First-principles data

Q: What does PBEsol give for the band of the O-H stretch of weakly hydrogen-bonded OH bonded to Si (the higher in wavenumber of 2 such; 2 modes per cell) at the reacting site before the step Ru(chd)(CO)3 → Ru(chd)(CO)2* + CO (chd = 1,3-cyclohexadiene) on alpha-cristobalite SiO2 (101) surface carrying 4.9 × 10¹⁴ single silanols/cm² (computational cell 1.6 nm² in area) (remark: such values missed their lab check in r2SCAN+rVV10)?
A: The intensity-weighted mean harmonic frequency is 3586 1/cm.